DFT results

Crystal; Space group; Theory; Remark; Formation energy referenced to the R-3c phases of LaGaO3 and YGaO3 [meV/atom]
LaYGa2O6; R32; SCAN+rVV10; doubtful: the cell and its end members may not have kept one structure; 11.74